Computed values

Tl₂MoF₅ in Pnma by r²SCAN+U → volume per atom 17.7 Å^3/atom
Tb₂C₂Te in C2/c by r2SCAN meta-GGA → volume per atom 20.3 Å^3/atom
AgZn₂GaS₄ in I4̄ by r²SCAN+rVV10 → bulk modulus B_0 78 GPa
Cd4BeTe5 in I-4, light: 638, lifetime: 1, gap: G0W0, bands: semilocal by G0W0 from r²SCAN, with r²SCAN's spin-orbit correction → calculated cell absorber E_g 1.96 eV
TlY4S3 in P63/mmc, (10-12) surface by r2SCAN meta-GGA → work function φ 3.09 eV
Li3Cr2(PO4)2F2 in P-1 by r²SCAN+U → magnetic moment per atom 0.41 μB per atom
Ba₂MgP₂ in Cmc2₁ by r²SCAN+rVV10 → bulk modulus B_0 42 GPa
HgAsP in I212121, (101) surface by r2SCAN meta-GGA → γ_surf 0.55 J/m^2